compound & space group & theory & result \\
\hline
Ag2MgGeSe4 & I-4 & GW (G0W0 from r2SCAN) & calculated E$_{g}$ (direct) 1.89 eV; bandgap calculated with spin–orbit coupling (SOC) 1.85 eV; calculated SOC-corrected minimum direct gap 1.85 eV \\
AuCo$_{2}$Ta & P4/mmm, no. 123 & r2SCAN + spin-orbit coupling & magnetic anisotropy energy density -3.08 MJ/m³; magneto-crystalline anisotropy energy E$_{MCA}$ -0.53 meV per magnetic atom \\